Simulation summary

a-InGaZnO4, Zn atom (bonded to 4 O; 3.82 Å from the defect) at interstitial H (charge -1; as a hydroxyl; nearest metals Zn at 2.6 Å, Zn at 2.7 Å, In at 2.7 Å, In at 2.9 Å and Zn at 3.4 Å) / DFT (r2SCAN) (remark: such values missed their lab check; a learned potential made the glass; it may ionize in a larger cell; metals trap two of the electrons, and in HSE06 such forms are almost never as stable as charge +1) / ⁶⁷Zn NQCC (C_Q): 18.9 MHz / asymmetry parameter η of the electric field gradient tensor: 0.71